Calculated properties

rev-vdW-DF2//r2SCAN+rVV10 gives HfCl4 adsorbed on a full inhibitor layer of acetic acid (bound by AcOH + OH* → C2H3O2* + H2O; 5.4 per nm²) on amorphous Al₂O₃ with 7.2×10¹⁴ OH/cm² (1.11 nm² cell) (remark: not checked against measurements; includes a rearrangement of the surface; one patch of a glass that a learned potential made; the reference layer relaxed to a lower form; the slab has a lower form) a molecular E_ads, negative for exothermic adsorption of -1.50 eV. ωB97M-V//ωB97X-D3(BJ) predicts that the unimolecular decomposition of the free WCl₄Br cation to Br + WCl₄⁺ (remark: not checked against measurements) has a D(0 K) of 1.43 eV. r2SCAN ΔSCF on r2SCAN+rVV10 geometries predicts that a surface Ru atom (bonded to 6 Al and 4 Ru, and to N of the adsorbate; 0.1 Å above the adsorbate-free surface's top heavy atom; one of 2 alike) beside intact adsorbed N2H4 on RuAl(110) (clean surface) (coverage 1.00 per nm²) (remark: its lab check passed, but had no case like this; its calibration, in a metal, may not carry over) has a BE(Ru 3d5/2) relative to the Fermi edge with single-line experimental calibration of 278.88 eV. a collision-limit estimate on r2SCAN-D4//PBE0-D3(BJ) predicts that the gas-phase reaction ReMe(CO)5 → Re(CO)5 + Me (remark: not checked against measurements) has a log10 of the upper limit to the high-pressure-limit rate constant (s⁻¹) at 200 °C of -4.5, a log10 of the upper limit to the high-pressure-limit rate constant (s⁻¹) at 300 °C of -0.5 and a log10 of the upper limit to the high-pressure-limit rate constant (s⁻¹) at 400 °C of 2.3. r2SCAN with semicore states gives an O atom (bonded to 2 In and 2 Zn at 1.96 to 2.18 Å) in amorphous phase of In-Ga-Zn-O with 2:1:1 cation stoichiometry (defect-free, quenched sample 4) (remark: such values missed their lab check; a learned potential made the glass) an electric quadrupole coupling constant C_Q of the O-17 nucleus of 1.71 MHz. DD-PBE0 on HSE06 geometries gives an O-on-P substitution (O(P)) in cubic GaP (charge 0, spin 1/2, about C3v symmetry, nucleus: Ga with 3 P at 2.36 Å, with the most spin) a site spin magnetisation (Voronoi-cell integration) of 0.349 electrons. r2SCAN-D4//ωB97X-D3(BJ) gives the gas-phase dissociative ionization e⁻ + Ru(allyl)Br(CO) → Ru(allyl)(CO)⁺ + Br + 2 e⁻ (remark: not checked against measurements) a thermodynamic energy threshold E_thr at 0 K of 10.68 eV. transition-state theory on r2SCAN+rVV10 predicts that the etch step (*Ge)2(*GeH)GeH + H2O(g) → (*Ge)2GeH(OH) + *GeH2 (H2O breaking the Ge-Ge dimer bond) on H/Ge(100)-(2×1) with H-Ge-Ge-H dimers (1.28 nm² cell) (remark: this method missed its lab check on barriers) has a log10 reaction rate (s⁻¹ per free site, from gas, 1 Torr, 25 °C) of -16.2, a log10 reaction rate (s⁻¹ per free site, from gas, 1 Torr, 250 °C) of -7.8, a log10 reaction rate (s⁻¹ per free site, from gas, 1 Torr, 600 °C) of -3.3, a decadic logarithm of the barrier-crossing rate constant in s⁻¹ from the adsorbed state at 25 °C of -9.7 and a decadic logarithm of the barrier-crossing rate constant in s⁻¹ from the adsorbed state at 250 °C of -0.4. a collision-limit estimate on ωB97M(2)//PBE0-D3(BJ) with Lindemann falloff gives the gas-phase reaction Co(iPr-dad)2 → Co(CH3CH(CH3)NCHCHNCHCH3)(iPr-dad) + CH3 (iPr-dad: 1,4-diisopropyl-1,4-diazabutadiene) (remark: not checked against measurements) a lg(k_upper / s⁻¹) at 300 °C, 100 Pa of N₂ of -0.5. transition-state theory on ωB97M-V//r2SCAN+rVV10 predicts that bis(cyclopentadienyl)ruthenium adsorbed on a full inhibitor layer of acetylacetone (enol) (bound by Hacac + NH2* → C5H7O2* + NH3; 3.4 per nm²) on amorphous Si3N4 with 4.3 NH2 and 4.3 NH per nm² (1.16 nm² cell) (remark: not checked against measurements; one patch of a glass that a learned potential made; the slab has a lower form; with estimated vibrations) has an Arrhenius activation energy Ea,des for desorption of the intact molecule, T = 250 °C of 0.61 eV, a decadic logarithm of the molecular desorption rate constant in s⁻¹ at 150 °C of 9.0, a decadic logarithm of the molecular desorption rate constant in s⁻¹ at 250 °C of 10.4 and a decadic logarithm of the molecular desorption rate constant in s⁻¹ at 350 °C of 11.4. PW6B95-D3(BJ)//ωB97X-D3(BJ) predicts that the reactant complex of the gas-phase oxidative addition NbCp(CO)3 + Si2H6 → Nb(SiH3)2Cp(CO)3 (singlet) (remark: not checked against measurements) has a ΔH(298 K) relative to separated reactants of -93.8 kJ/mol. rev-vdW-DF2 gives tantalum incorporated at one Si lattice site 3.2 Å beneath the Mo₃Si(110) surface (Si-terminated) a perpendicular height of tantalum measured from the outermost atoms of the clean surface of -3.16 Å, a deviation of the tantalum atom from the regular lattice position of 0.08 Å, a Ta–Mo nearest-neighbour distance of 2.70 Å, a Bader charge of the tantalum atom of 0.55 e and a Δr_max (host atoms) of 0.13 Å. r2SCAN-D4//ωB97X-D3(BJ) predicts that the gas-phase electron-impact dissociative ionization GeF₃Cl + e⁻ → F⁺ + GeF₂Cl + 2e⁻ (remark: not checked against measurements) has a thermodynamic energy threshold E_thr at 0 K of 22.64 eV. DFT-r2SCAN predicts that interstitial Ni diffusion in diamond (C) (path: the lowest for long-range travel, charge 0) has a migration barrier of 0.42 eV. DFT-PBEsol gives Ce-doped polar orthorhombic HfO₂ (Pca2₁) with Ce on 12.5% of cation sites ((111) film at -2% biaxial strain, one quasi-random Hf28Ce4O64 cell, single domain, axis 1 the long one and 3 along the polarization as counted from fluorite) (remark: not checked against measurements) a C11 of 396 GPa, a C22 of 397 GPa, a C33 of 387 GPa, a C23 of 148 GPa, a C13 of 144 GPa and a C12 of 170 GPa. binary-encounter-Bethe (BEB) theory on Hartree-Fock orbitals with an ωB97M-V threshold predicts that gaseous TiCl4(NH3) (name: amminetetrachlorotitanium) (remark: not checked against measurements; Hartree-Fock's electronic state may differ from DFT's) has a kiz (Maxwellian, Te = 2 eV) of 2.9e-16 m³/s, a kiz (Maxwellian, Te = 3 eV) of 2.9e-15 m³/s, a kiz (Maxwellian, Te = 5 eV) of 2.2e-14 m³/s and a kiz (Maxwellian, Te = 10 eV) of 1.2e-13 m³/s. r2SCAN+rVV10 on rescaled rev-vdW-DF2 geometries gives B migration toward the interior of NiAl at its Al/Ni-terminated (110) facet (1.4 B atoms/nm², from its most stable site on the surface to that up to 2.15 Å deep) (remark: not checked against measurements) an overall activation barrier Ea (not ZPE-corrected) of 0.97 eV. ωB97M(2)//PBE0-D3(BJ) gives the gas-phase reaction [La(vinyl)3]2 → 2 La(vinyl)3 (remark: not checked against measurements) a Δ_dissH(298 K) of 202.9 kJ/mol. RPBE on rescaled r2SCAN geometries predicts that the bound H–vacancy pair, with the vacancy on the Si site, in ZrSi₂ in Cmcm (the lowest of the inequivalent Si sites, H next to 2 Zr and 2 Si) (remark: not checked against measurements) has a ZPE-uncorrected E_bind(H_i–vacancy) with attraction taken as positive of 0.95 eV and an energy released when the vacancy captures an interstitial H atom (positive if exothermic, with r²SCAN zero-point correction) of 0.99 eV. LAK on r2SCAN geometries gives an O atom (bonded to 1 In, 1 Ga and 1 Zn; 3.55 Å from the defect) at interstitial H (charge -1; as H on metal; nearest metals In at 1.7 Å, In at 2.4 Å, In at 3.1 Å, Zn at 3.3 Å and Zn at 3.6 Å) in amorphous phase of In-Ga-Zn-O with 4:2:3 cation stoichiometry (remark: such values missed their lab check; a learned potential made the glass; usually not the lowest form at this charge) an electric quadrupole coupling constant C_Q of the O-17 nucleus of 4.28 MHz. ωB97X-D3(BJ) predicts that gaseous TaCl4(NHMe)⁻ (doublet, anion of: tetrachloro(methylamido)tantalum) has a vibrational zero-point energy of 1.607 eV. rev-vdW-DF2 predicts that an ordered monolayer of the thiol C6H6S (R-SH → RS* + ½ H2, R = phenyl) on bare Mo(110) (3.58 molecules per nm², 1 per cell) (remark: not checked against measurements) has an energy change per molecule on reaction of the gas with the uncoated surface (negative if energy is released) of -2.84 eV, a monolayer formation energy per unit area from the uncoated surface and the gas (negative if favourable) of -10.1 eV/nm² and a bare-surface work function Φ0 of 4.84 eV. B2GP-PLYP-D3(BJ)//ωB97X-D3(BJ) predicts that gaseous MgClBr (name: bromochloromagnesium) (remark: not checked against measurements) has an IP_ad of 10.69 eV, a vertical first electron affinity of 0.49 eV, an adiabatic electron affinity of 1.10 eV and a vertical detachment energy of the anion of 1.87 eV. transition-state theory on rev-vdW-DF2//r2SCAN+rVV10 gives the reaction Hf(MeCp)2Me(OMe) → Hf(MeCp)2Me* + OMe* (Hf(MeCp)2Me(OMe) = methoxo(methyl)bis(methylcyclopentadienyl)hafnium) on clean (100)-oriented TiN surface (1.16 nm² cell, gas at 10 Pa) (remark: this method missed its lab check on sticking probabilities; the product can fall back, so it assumes a further step that takes 1 s; with estimated vibrations) a log10 of the net rate per site in s⁻¹ at 150 °C, for this reaction in the absence of competing ones of -6.8, a log10 of the net rate per site in s⁻¹ at 250 °C, for this reaction in the absence of competing ones of -8.8, a log10 of the net rate per site in s⁻¹ at 350 °C, for this reaction in the absence of competing ones of -10.1 and a log10 of the net rate per site in s⁻¹ at 450 °C, for this reaction in the absence of competing ones of -11.0. RPBE//rev-vdW-DF2 gives cyclo[CCHCHCHCH] adsorbed on MoSi₂(112), tetragonal polymorph, Si-terminated (remark: the same calculation in rev-vdW-DF2 missed its lab check) a reaction energy of formation from gaseous CH₄ and gaseous H₂ of 6.90 eV. r2SCAN+rVV10 gives polar orthorhombic (Pca21) ZrO2 with Gd on 6.25% of the cation sites and compensating vacancies on 1.56% of the O sites (clamped to the polar phase's (001) plane at -1% biaxial strain, in its own lowest orientation, one quasi-random Zr30Gd2O63 cell) a mean qB(Gd) of 2.21 e, a mean qB(Zr) of 2.68 e and a mean qB(O) of -1.35 e. optB88-vdW//r2SCAN+rVV10 predicts that the reaction O-H* + IMe → O* and (IMe·H)* (IMe = 1,3-dimethylimidazol-2-ylidene) on amorphous HfO₂ with 6.7×10¹⁴ OH/cm² (1.19 nm² cell) (remark: not checked against measurements; one patch of a glass that a learned potential made) has an E(adsorbed products) − E(separated reactants), with the surface annealed of -1.63 eV. rev-vdW-DF2 gives CH2CHCCH adsorbed on Cu(111) (remark: this method missed its lab check on binding energies) a harmonic Gibbs free energy of adsorption at 10 Pa and 200 °C of -0.10 eV, a harmonic Gibbs free energy of adsorption at 10 Pa and 300 °C of 0.17 eV and a harmonic Gibbs free energy of adsorption at 10 Pa and 400 °C of 0.44 eV. DFT-PBEsol gives polar orthorhombic HfO₂ (space group 29) with cation-site Mg at 3.12% and compensating O vacancies on 1.56% of the O sublattice ((111) film at -1% biaxial strain, one quasi-random Hf31MgO63 cell, uniform polarization reversal with the polar and spacer layers swapping roles) (remark: the same calculation in r2SCAN+rVV10 missed its lab check; another path to the same state is lower; real films switch at far lower fields) a forward intrinsic coercive field (maximum-slope estimate from the switching path) of 13.9 MV/cm and an intrinsic switching field from the maximum slope of the energy path, backward of 10.1 MV/cm. ωB97M-V//ωB97X-D3(BJ) gives the gas-phase dissociative ionization e⁻ + Cu(OEt) → Cu⁺ + OEt + 2 e⁻ (remark: not checked against measurements; a structure keeps a stray imaginary mode) a thermodynamic energy threshold E_thr at 0 K of 10.18 eV. ωB97M-V//r2SCAN+rVV10 gives GaMe3 adsorbed on amorphous SiO2 with 4.1 Si-CH3 per nm² (coverage 0.69 per nm², intact) (remark: not checked against measurements; one small patch, and a learned potential made the glass; at best metastable, as a reacted form is lower in r2SCAN+rVV10) an Ead (negative values indicate attraction to the surface) of -0.64 eV. r2SCAN+rVV10 predicts that a C interstitial (Cᵢ) in rhombohedral Sb₂Te₃ in R-3m has a nearest-neighbor C-Te distance (charge state -2) of 2.12 Å.